Calculations on CHC(C)O adsorbed on Ru(10-15) with rev-vdW-DF2 yield a shortest bond from adsorbate C to surface Ru of 1.98 Å, a shortest bond from adsorbate O to surface Ru of 2.01 Å, a longest C-C bond length within the adsorbate of 1.46 Å, a C-H bond length within the adsorbate of 1.11 Å and a C-O bond length within the adsorbate of 1.34 Å.